Simulation summary

With HSE06, we obtain for substitutional F on the O site paired with substitutional N on the O site (F$_{O}$–N$_{O}$) in o-HfO$_2$ (space group #29) (charge +1, spin 1/2, on the O site with 3 Hf at a mean 2.10 Å and the O site with 3 Hf at a mean 2.10 Å, about C1 symmetry, nucleus: O with 3 Hf at 2.03 to 2.17 Å, 2.63 Å from the atom with the most spin) (remark: the electron may be partly the host's own) a net p spin on the atom (in its PAW sphere) of 0.039 electrons. Calculations on substitutional Hf on the Ga site paired with substitutional Mg on the Ga site (Hf$_{Ga}$–Mg$_{Ga}$) in beta-Ga$_2$O$_3$ (space group #12) (charge +1, spin 1/2, on the Ga site with 6 O at a mean 2.00 Å and the Ga site with 6 O at a mean 2.00 Å, about C1 symmetry, nucleus: O with 2 Ga at 1.92 to 2.09 Å and 1 Mg at 2.12 Å, with the most spin) with HSE06 yield a net p spin on the atom (in its PAW sphere) of 0.694 electrons.